gaseous TeOF3, name: trifluorooxotellurium
functional: B2GP-PLYP-D3(BJ)//ωB97X-D3(BJ)
EA_adiab: 4.80 eV

dissociative electron ionisation of an isolated CClBr3 molecule giving neutral CClBr2, Br⁺ and 2 outgoing electrons
functional: CCSD(T)//ωB97X-D3(BJ)
0 K thermochemical threshold energy: 13.93 eV

diamond-cubic Ge (Fd-3m), vacancy of Ge next to interstitial F, net spin 2 μB at charge -1 and 1 μB at charge -2
functional: DD-r2SCAN
remark: the spin is unsure
configuration coordinate displacement ΔQ for the -1/-2 transition: 6.06 amu^½ Å
maximum atomic displacement between charge states -1 and -2: 0.79 angstrom

free-standing 1T-PtSe2 monolayer with one Pt atom replaced by vanadium
functional: DFT-HSE06
remark: the spin is unsure; may be a broken-symmetry spin state; such sites, shapes and spins missed their lab check
total spin moment, charge state +1: 0.0 μ_B

gas-phase reaction Re(SiH3)(CO)5 → Re(CO)5 + SiH3
functional: PBE0-D3(BJ)
d(Re-Si) to the leaving ligand in the reactant: 2.578 angstrom
total Wiberg-Mayer bond order to the dissociating ligand: 0.50
relaxed force constant of the bond that breaks: 134 N/m
net charge on the dissociating ligand in the undissociated reactant from Bader analysis: -0.04 e
electronic dissociation energy to frozen fragments: 295 kJ/mol

perovskite-phase BaTiO3, (110) epitaxial film at a biaxial misfit strain of 0%, R3m phase
functional: DFT-PBEsol
remark: not checked against measurements
E(strained) − E(stress-free): -0.1 meV per formula unit
mean biaxial stress (negative if compressive): 0.2 GPa

orthorhombic NiSi (Pnma), Ru_Ni
functional: RPBE + defect scattering theory
remark: not checked against measurements
direction-averaged residual resistivity per atomic percent in the dilute limit: 9.68 μΩ cm per at.%

amorphous La2O3 on amorphous SiO2, mean line of the regular O atoms inside the amorphous SiO2 in a stack
functional: r2SCAN ΔSCF on HSE06 geometries
remark: one small model of the interface; includes this model's interface dipole
O 1s core-level binding energy referenced to the a-La2O3 VBM (calibrated against one experimental line): 531.42 eV

gas-phase insertion pathway from IrCl3 + SiH2 to Ir(SiH2Cl)Cl2
functional: PW6B95-D3(BJ)//ωB97X-D3(BJ)
remark: the same calculation in ωB97M-V missed its lab check on transition metals' reaction enthalpies; strong spin-orbit coupling is left out
Δ_rH(298 K): -411.7 kJ/mol

gas-phase reaction Sc(SiH3)Cl2 → ScCl2 + SiH3
functional: r2SCAN-D4//PBE0-D3(BJ)
remark: not checked against measurements
DH_298 (bond dissociation enthalpy): 215.9 kJ/mol

amorphous 1:2:1 indium-gallium-zinc oxide, Ga atom (bonded to 5 O at 1.83 to 2.14 Å), defect-free, melt-quenched sample 4
functional: HSE06 on r2SCAN geometries
remark: such values missed their lab check; a learned potential made the glass
⁷¹Ga NMR quadrupolar coupling parameter C_Q: -26.1 MHz

gaseous Mo(PMe3)2, name: bis(trimethylphosphine)molybdenum
functional: ωB97M-V without VV10//ωB97X-D3(BJ)
total dipole moment: 0.01 D

adlayer of Cp on Co(0001), in-plane cell area 1.33 nm²
functional: RPBE//rev-vdW-DF2
remark: not checked against measurements
mean formation energy per adsorbate at 0.8 per nm², against CH4(g) and H2(g): 6.28 eV
mean formation energy per adsorbate at 1.5 per nm², against CH4(g) and H2(g): 6.37 eV
mean formation energy per adsorbate at 2.3 per nm², against CH4(g) and H2(g): 6.46 eV
mean formation energy per adsorbate at 3.0 per nm², against CH4(g) and H2(g): 6.64 eV

gaseous ReBr5, name: rhenium pentabromide
functional: ωB97X-D3(BJ)
ZPE: 0.126 eV
harmonic frequency of the softest vibrational mode: 54 cm-1
highest ν_harm: 313 cm-1

N2 surface species on a NbSi2(10-12) slab with silicon termination
functional: RPBE//rev-vdW-DF2
remark: the same calculation in rev-vdW-DF2 missed its lab check
adsorption energy (negative values indicate binding): -0.04 eV
formation energy relative to NH3(g) and H2(g): 1.57 eV

gaseous Co(NH2), name: amidocobalt
functional: ωB97M-V//ωB97X-D3(BJ)
remark: spin-contaminated
spin multiplicity of the ground state: 3

a-Ta2O5 with an OH site density of 4.7 sites/nm², reaction [C2H5O]* + HfCl4 → Cl* + [C2H5O]HfCl3 at a full inhibitor layer of ethanol (bound by EtOH + OH* → C2H5O* + H2O; 4.7 per nm²), at a gas pressure of 10 Pa, in a 1.27 nm² simulation cell
functional: transition-state theory on optB88-vdW//r2SCAN+rVV10
remark: not checked against measurements; in the adsorbed product the ligand only bridges to the surface; one patch of a glass that a learned potential made; the slab has a lower form; with estimated vibrations
Arrhenius activation energy for product desorption into the gas phase at 250 °C: 1.33 eV
log10 of the rate coefficient for desorption of the gaseous product in s⁻¹ at 250 °C: 6.5

pair of Pt(111) electrodes separated by amorphous Al2O3, Al atom (bonded to 5 O at 1.73 to 2.00 Å; 4.1 Å into the amorphous Al2O3 from the electrode's outer plane) in a stack
functional: r2SCAN ΔSCF
remark: atoms' shifts narrowly missed their lab check; one small model of the interface; the oxide's binding energies are probably too high
Al 2p core-electron binding energy (CEBE) from the Fermi level, with one-line calibration to experiment: 73.33 eV

Al2Ti (Cmmm), Al-Ti divacancy, with the a axis shorter than b
functional: r2SCAN + transition-state theory with r2SCAN vibrations
remark: this method missed its lab check on diffusion in compounds; a lower path may exist; uses lower magnetic states in which it wasn't relaxed
log₁₀ of the defect's own diffusivity parallel to a (cm²/s, not multiplied by defect concentration) at 300 °C: -15.6

uncovered (111) face of copper, C atom (bonded to 3 H and C) of intact adsorbed EtSH, surface concentration Γ = 1.14 nm⁻²
functional: r2SCAN ΔSCF on r2SCAN+rVV10 geometries
remark: not checked against measurements
initial-state part of the C 1s shift (relative to C bonded to 3 H and C in gaseous EtSH, after adding the adsorbate-free surface's work function): 1.13 eV

AlN, layered hexagonal, buckling suppressed by constraint, Sc dopant on 33.3% of cation sites, on a wurtzite-phase (0001) template at 0% epitaxial strain, single quasirandom Al32Sc16N48 supercell
functional: r2SCAN+rVV10
remark: the same calculation in HSE06 missed its lab check
calculated band-gap energy (counting any defect levels): 1.7 eV

three-coordinated Si defect (2 × Si, 1 × O neighbors) near the interface of Si(001) with a SiO2/HfO2 stack, SiO2 next to the Si, 0.6 Å into the Si from interface 1, the upper (001) face of Si against SiO2, total charge 0, reaction: Si-Cl + H2O → Si-OH + HCl
functional: HISS
remark: one path at one site in one model; the bonds that change differ from those named; not checked against measurements
E_rel of the initial state (ref. charge-neutral passivated site alone and free H2O): 1.90 eV
relative energy of the transition structure (zero: neutral passivated defect alone + gaseous H2O): 2.34 eV
relative energy of the final state (zero = neutral passivated site alone + H2O gas): -0.85 eV

Ti in place of one Mo atom 1.5 Å below the Si-terminated Mo3Si(110) surface
functional: rev-vdW-DF2
remark: this method missed its lab check on pure metals
formation energy of substitutional Ti on the Mo site (referenced to the elemental solids): -0.82 eV
energy of the impurity at this site relative to the same kind of site 4.1 Å deep (negative means more stable here): 0.03 eV

gaseous WOI2, name: diiodooxotungsten
functional: binary-encounter-Bethe (BEB) theory on Hartree-Fock orbitals with an ωB97M-V threshold
remark: not checked against measurements; its ionization threshold is unsure; Hartree-Fock's electronic state may differ from DFT's
σ_ion (total, electron impact, 70 eV): 15.0 Å²
σ_ion (total, electron impact, 100 eV): 14.1 Å²
σ_ion (total, electron impact, 200 eV): 10.8 Å²
σ_ion (total, electron impact, 500 eV): 6.17 Å²
σ_ion (total, electron impact, 1000 eV): 3.70 Å²

Ir(111) with one fcc-bound O atom per four top-layer Ir atoms (2×2 periodicity), C atom (bonded to 3 H and Si; C-Si 1.90 Å) of intact adsorbed SiMe4, surface concentration Γ = 0.98 nm⁻²
functional: r2SCAN on r2SCAN+rVV10 geometries
C Bader charge (ground state): -0.74 e
final-state partial charge on C from Bader analysis, including the charge of the core hole: -1.44 e
number of electrons gained by the adsorbate on core-hole formation from Bader analysis, which overestimates the charge transfer: 0.36

monoclinic HfO2, Au_Hf, total magnetic moment 1 μB for q = -4 and 0 μB for q = -5
functional: HISS
remark: it has rearranged away from the named sites; one charge is never the lowest (negative U); an unsure charge correction
configuration coordinate displacement ΔQ for the -4/-5 transition: 5.14 amu^½ Å
maximum atomic displacement between charge states -4 and -5: 0.31 angstrom

gas-phase reaction TaF3(OH)2 → TaF3(OH) + OH
functional: a collision-limit estimate on r2SCAN-D4//PBE0-D3(BJ)
remark: not checked against measurements
log10 of the upper-bound first-order rate constant (s⁻¹) in the high-pressure limit at 200 °C: -34.0
log10 of the upper-bound first-order rate constant (s⁻¹) in the high-pressure limit at 300 °C: -24.9
log10 of the upper-bound first-order rate constant (s⁻¹) in the high-pressure limit at 400 °C: -18.5

C (Fd-3m), interstitial Al, charge -1, no free-carrier scattering, 1e20 defects/cm³
functional: PBEsol (partly with r2SCAN force constants) + T-matrix and Boltzmann transport
remark: the same calculation in r2SCAN missed its lab check on dopants that give free carriers; from a small supercell, whose images affect the defect strongly
average phonon-defect scattering rate at 4 THz: 1.2 ns⁻¹
average phonon-defect scattering rate at 6 THz: 8.1 ns⁻¹
average phonon-defect scattering rate at 8 THz: 53 ns⁻¹
average phonon-defect scattering rate at 12 THz: 320 ns⁻¹
average phonon-defect scattering rate at 16 THz: 240 ns⁻¹
average phonon-defect scattering rate at 24 THz: 220 ns⁻¹

H-terminated Si(110) (one H per top-layer Si atom), SiHCl3 adsorbed, A = 1.25 nm² per cell
functional: ωB97M-V//r2SCAN+rVV10
remark: not checked against measurements
molecular adsorption energy (negative if bound): -0.36 eV

aqueous [SnF2(OH)2]²⁻, seesaw, singlet
functional: ωB97M-V/SMD//B3LYP-D4 with no outer waters
smallest Sn–F Wiberg bond index (WBI): 0.29
largest WBI among the Sn–F bonds: 0.33
Wiberg bond order of the Sn–hydroxide bond: 0.54

low-density non-crystalline SiO2, one H2 molecule, at the bottleneck of one simulation cell, within a ring of 9 Si and 9 O, centered 2.32 Å from the nearest atom of the unperturbed glass, shortest contact H···O 2.15 Å
functional: r2SCAN+rVV10
remark: not checked against measurements; the glass is a bond-switching model
permeation barrier (highest point on the lowest-barrier path through the glass, relative to the free gas): 0.17 eV
energy barrier for diffusion along the easiest path through the glass (highest point minus lowest-energy site): 0.28 eV
ZPE-corrected minus uncorrected permeation barrier: 0.08 eV

T-phase (P4mm) PbTiO3 (001) layer between two grounded Pt (001) contacts, 17 cation planes thick, ending in PbO, fcc Pt strained to fit the film, abrupt single-domain model, with Ca in place of all the outermost cations at its top interface
functional: LDA on r2SCAN+rVV10 geometries
remark: not checked against measurements; carriers spilled into the film in r2SCAN+rVV10, so barriers and fields reflect a pinned band edge, not the interface; such voltages were far off in lab checks, mostly with the wrong sign
built-in potential difference at zero D field (electron SBH, top minus bottom): -0.54 V